Computed values

PBEsol gives Ni_Fe in Fe₂AlB₂ MAB phase (1 of 10 replaced) a substitutional energy of 0.44 eV.
r²SCAN+rVV10 gives Au_Ag (site 6 of 6) in trigonal Ag₂Cu (space group P3m1, no. 156) (1 of 24 replaced) a substitutional energy of -0.30 eV.
r²SCAN+SOC gives Nb_Ta (next to 2 Ta and 6 W) in orthorhombic Ta₃W₁₃ (space group Amm2, no. 38) (1 of 6 replaced) (remark: doubtful: it includes the strain energy of another functional's geometry) a substitutional energy of 0.16 eV.
BLYP predicts that Pb_Mo in WC-type molybdenum monocarbide (1 of 18 replaced) (remark: doubtful: it includes the strain energy of another functional's geometry) has a substitutional energy of 7.59 eV.
r²SCAN+rVV10 predicts that Co_V (next to 6 N) in trigonal Zr₄V₂C₃N₃ (space group P3m1, no. 156) (1 of 6 replaced) has a substitutional energy of 2.41 eV.
r²SCAN+D3(BJ)-ATM predicts that Zr_Ti in L12 titanium trialuminide (1 of 8 replaced) has a substitutional energy of -0.26 eV.
optB88-vdW gives Ga_Sn (next to 6 Se) in trigonal TaSn₂SSe₅ (space group P3m1, no. 156) (1 of 8 replaced) (remark: doubtful: it includes the strain energy of another functional's geometry) a substitutional energy of -0.13 eV.
SCAN+rVV10 predicts that Ga_Zn (site 1 of 3) in orthorhombic Sr₄Zn₃Si (space group Pmm2, no. 25) (1 of 12 replaced) (remark: doubtful: it includes the strain energy of another functional's geometry) has a substitutional energy of -0.49 eV.
PBEsol gives Ga_Ge in γ-magnesium orthogermanate (1 of 8 replaced) a substitutional energy of 2.05 eV.
PBEsol predicts that Co_Ni in rhombohedral IrNi₃Si₄ (space group R3, no. 146) (1 of 12 replaced) has a substitutional energy of -0.49 eV.
r²SCAN predicts that Si_C in orthorhombic W₂C (tungsten hemicarbide) (space group Pbcn, no. 60) (1 of 8 replaced) has a substitutional energy of 3.68 eV.
MACE-MPA-0 (machine-learned potential) gives In substituting for Al (next to 3 Ag, 6 Al and 3 Cu) in Ag2CuAl4 (space group R3m) (1 in 16) a substitutional energy of 0.52 eV.
HSE06 gives P_S (site 2 of 3) in monoclinic Cr₅S₈ (space group C2/m, no. 12) (1 of 16 replaced) (remark: not the ground state) a substitutional energy of 1.98 eV.
PET-OMat-S (machine-learned potential) predicts that Cu_Fe in rhombohedral Fe₃CoSi₄ (space group R3, no. 146) (1 of 12 replaced) has a substitutional energy of 0.83 eV.
PBEsol gives Cd substituting for Zn (site 2 of 2) in Zn3WN4 (space group Pmn21) (1 in 12) a substitutional energy of 1.02 eV.
SevenNet-0 (machine-learned potential) gives Se substituting for As (site 3 of 3) in Al7N2As5 (space group Cm) (1 in 10) a substitutional energy of -0.82 eV.